With SevenNet-l3i5+D3(BJ) (machine-learned potential), we obtain for a sheet of SbAsP2 (P1) (1 layer) a formation energy of 0.20 eV/atom.
With DFT-r2SCAN, we obtain for indium on the silver site in Al3CuAg (P3m1) (1 in 6) (remark: doubtful) a substitution energy of 1.57 eV.
With MACE-MPA-0 (machine-learned potential), we obtain for the (111) surface plane of AuCu3-type In3Sc (Pm-3m) (12.9 Å film) a surface energy of 0.61 J/m2.
With LAK, we obtain for P substituting for As in SrInAl2As (P3m1) (1 in 6) a density of states within about 0.4 eV of the Fermi level of 0.341 states/eV per atom.
Calculations on a neutral germanium vacancy in GeSi3C3Sn (P3m1) (32-atom cell) with DFT-PBEsol yield a density of states within about 0.4 eV of the Fermi level of 0.106 states/eV per atom.
With PBE+D3, we obtain for a two-dimensional (2D) nanosheet of Sb2Se3 (Pnma) (2 layers) an electron affinity of 4.24 eV. In experiments on Sb2Se3 (Pnma), the electron affinity is 4.15 eV.
With DFT-r2SCAN, we obtain for carbon on the nitrogen site (site 2 of 3) in AlB6N7 (R3) (1 in 28) a net spin moment of the cell of 1 μB and a largest spin moment on one atom of 0.264 μB.
Calculations on K2TaSbO6 (P4/mmm) with HSE06@PBE yield a calculated widest gap near the Fermi level of 2.418 eV and a calculated gap between filled and empty levels of 2.418 eV.
Calculations on Co3Fe2 (I4/mmm) with DFT-PBE yield a net magnetic moment of 2.10 μB/atom.
Calculations on ordered Sn0.2Si0.3Ge0.5C (C2) with DFT-r2SCAN yield a mean distance from Si to its 4 nearest neighbours of 1.921 Å and a mean distance from Ge to its 4 nearest neighbours of 1.986 Å.
With DFT-PBE, we obtain for ordered AlP0.75As0.25 (R3m) a volume of 21.5 Å³/atom.
With DFT-PBEsol, we obtain for La2OSe2 (P21/c) a volume of 23.8 Å³/atom.